First-principles data

compound & space group & observed & functional & Eg^dir (QSGW) [eV] \\
\hline
MgGeP2 & I-42d & MgGeP2 (sphalerite, F-43m): band gap 2.0 eV & QSGW & 2.64 \\
NaCaSb & F4̄3m & - & QSGW & 3.34 \\
LiScTi₂O₆ & Pmc2₁ & - & QSGW & 6.29 \\
SrH₂ & Fm3̄m & - & QSGW & 6.52 \\